First-principles data

CdGeTeO6 (space group P312)
functional: r²SCAN
E_form: -1.4 eV/atom